Ra3CoO5 (space group P6_3mc, #186) | r2SCAN+U (remark: the crystal is unstable) | energy cost of O2 loss 2.61 eV per molecule
Cs2NiO3 (space group P-1, #2), species: O2 | r2SCAN+U | energy cost of O2 loss 1.44 eV per molecule | relative mass loss Δm/m0 for the first O2 release step 1.4 %
Na3SrBiO5 (space group P-1, #2) | DFT (r2SCAN) (remark: the crystal is unstable) | energy cost of O2 loss 2.36 eV per molecule
Ra2YBiO6 (space group Fm-3m, #225), species: O2, start: crystal | DFT (r2SCAN) | energy cost of O2 loss 4.45 eV per molecule | relative mass loss Δm/m0 for the first O2 release step 1.9 %
RbCr3O8 (space group C2/m, #12) | r2SCAN+U | energy cost of O2 loss 1.21 eV per molecule | relative mass loss Δm/m0 for the first O2 release step 9.7 %
Na23Tb3Mn10O36 (space group P1), species: O2 | r2SCAN+U | energy cost of O2 loss 4.89 eV per molecule | relative mass loss Δm/m0 for the first O2 release step 3.8 %
CsCuO2 (space group Cmcm) | DFT (r2SCAN) | energy cost of O2 loss 2.70 eV per molecule | relative mass loss Δm/m0 for the first O2 release step 3.8 %
LiTlO2 (space group I4_1/amd, #141) | a search for the first decomposition (r2SCAN), in part estimated by learned potentials (remark: the crystal is unstable) | energy cost of O2 loss 1.50 eV per molecule
LiNiO2 (space group P2_1/c, #14) | DFT (r2SCAN) | energy cost of O2 loss 3.26 eV per molecule | relative mass loss Δm/m0 for the first O2 release step 4.1 %
Cs3MnO4 (space group P2_1/m, #11) | a search for the first decomposition (r2SCAN+U), in part estimated by learned potentials (remark: the crystal is unstable) | energy cost of O2 loss 5.37 eV per molecule
Rb2Li2PbO4 (space group C2/m, #12) | DFT (r2SCAN) | energy cost of O2 loss 2.64 eV per molecule | relative mass loss Δm/m0 for the first O2 release step 2.3 %
cubic perovskite BaFeO3 | DFT (r2SCAN) (remark: the crystal is unstable) | energy cost of O2 loss 2.08 eV per molecule